Calculations on an As dangling bond (backed by one Al, one Ga and one In) with added H near the interface of Al2O3 on As-terminated In0.5Ga0.5As(001) (0.8 Å into the In0.5Ga0.5As from interface 2, the lower As-terminated (001) face of In0.5Ga0.5As against Al2O3) with r2SCAN (remark: one site in one model; a lower structure may be missing; not checked against measurements) yield a binding energy (positive if bound) relative to interstitial H 9.1 Å into the In0.5Ga0.5As (Fermi level at the CBM of In0.5Ga0.5As) of 1.24 eV.